DFT results

Compound; Symmetry; System; Functional; Remark; Result
cubic CoRuZrHf; F-43m; (110) face, 6.7 Å thick; LDA; -; "N(E) within ~0.2 eV of E_F 0.764 states/eV per atom; maximum local spin moment 0.002 Bohr magnetons"
tetragonal AlInCu2Te4; I-42m; -; PET-OMat-S (machine-learned potential); -; formation energy per atom -0.31 eV atom⁻¹
thortveitite (Sc2Si2O7); C2/m; substitutional C impurity at the Si site, 1 of 6 replaced; HSE06; -; "lattice parameter a 6.461 Å; lattice parameter b 8.457 Å; cell length c 4.600 Å; average bond length at the dopant site (4 nearest neighbors) 1.402 Å; volume change per atom -2.958 %"
tetragonal Be2SeTe; I-42d; (110) face, 9.5 Å thick; PBEsol+D3; -; ionization energy 5.61 eV
Co3Si; P63/mmc; As substituting for Si, 1 in 6; PBEsol; -; N(E) within ~0.4 eV of E_F 1.336 states/eV per atom
monoclinic VZr2Hf2N5; C2/m; -; PET-OMat-S (machine-learned potential); -; formation energy per atom -1.64 eV atom⁻¹
monoclinic GaIn5P3As3; Cm; neutral In monovacancy (site 3 of 5), relative to the pure elements, supercell of 36 atoms; vdW-DF-C09; doubtful: it includes the strain energy of another functional's geometry; ΔE_f 3.43 eV
rhombohedral Al2NiRu4Ti; R-3m; neutral Ru monovacancy (14-fold site), cell size N_atoms = 32; optB88-vdW; -; N(E) within ~0.4 eV of E_F 0.721 states/eV per atom
δ-Pd2Al3; P-3m1; -; HISS; -; N(E) within ~0.4 eV of E_F 0.190 states/eV per atom
trigonal GaAg2Mg6; P-3m1; neutral Ag monovacancy, cell size N_atoms = 36; OFR2; -; N(E) within ~0.4 eV of E_F 0.312 states/eV per atom
Cs2K2HgSb2; R-3m; (11-20) surface, 12.2 Å film; PBEsol; -; electron affinity 2.11 eV
trigonal GaHgTeI; P3m1; 2D sheet, 2-layer; HSEsol; doubtful; electron affinity 3.74 eV